DFT results

amorphous Al₂O₃ (bare surface), one impact of a neutral 35 eV Ar atom, incident along the normal, on a line that passes 0.79 Å from O 0.6 Å below the top and 0.88 Å from Al 1.2 Å below the top, slab at 0 K, at the moment of the greatest force on the projectile; r2SCAN molecular dynamics (remark: one trajectory, not a mean; a learned potential made the glass); F_net on the projectile 39.0 eV/Å; projectile–nearest Al distance 1.54 Å; instantaneous penetration depth of the projectile from the topmost host atom (negative above it) 0.00 Å; instantaneous projectile kinetic energy 6.39 eV
bare monoclinic HfO2(-111), one impact of a neutral 25 eV F atom, incident along the normal, on a line that passes 0.80 Å from O 1.2 Å below the top and 1.59 Å from Hf 1.2 Å below the top, slab at 0 K, at the moment of the greatest force on the projectile; r2SCAN molecular dynamics (remark: one trajectory, not a mean); F_net on the projectile 29.2 eV/Å; projectile–nearest O distance 1.29 Å; instantaneous penetration depth of the projectile from the topmost host atom (negative above it) 0.66 Å; instantaneous projectile kinetic energy 9.74 eV
F-bearing amorphous SiO₂, rearranged, one impact of a neutral 50 eV Ar atom, incident along the normal, on a line that passes 0.81 Å from F at the top and 1.47 Å from Si 1.3 Å below the top, slab at 0 K, at the moment of the greatest force on the projectile; r2SCAN molecular dynamics (remark: one trajectory, not a mean; a learned potential made the glass); F_net on the projectile 40.9 eV/Å; projectile–nearest F distance 1.45 Å; instantaneous penetration depth of the projectile from the topmost host atom (negative above it) -0.80 Å
bare p(2×2)-reconstructed Si₀.₅Ge₀.₅(100) surface with buckled dimers, one impact of a neutral 15 eV Ar atom, incident along the normal, aimed at a point 0.1 Å from the middle of the widest gap between the top atoms, on a line that passes 0.51 Å from Ge 2.9 Å below the top and 1.52 Å from Ge 4.3 Å below the top, slab at 0 K, at the moment of the greatest force on the projectile; r2SCAN molecular dynamics (remark: one trajectory, not a mean); F_net on the projectile 15.0 eV/Å; projectile–nearest Ge distance 1.90 Å; instantaneous penetration depth of the projectile from the topmost host atom (negative above it) 1.28 Å; instantaneous projectile kinetic energy 2.50 eV
monolayer MoS₂, one impact of a neutral 5 eV O atom, incident along the normal, aimed at a point 0.1 Å from the highest Mo atom, on a line that passes 1.77 Å from S at the top and 1.80 Å from S at the top, slab at 0 K, at the moment of the greatest force on the projectile; r2SCAN molecular dynamics (remark: one trajectory, not a mean); F_net on the projectile 18.5 eV/Å; projectile–nearest S distance 1.29 Å; instantaneous penetration depth of the projectile from the topmost host atom (negative above it) -1.16 Å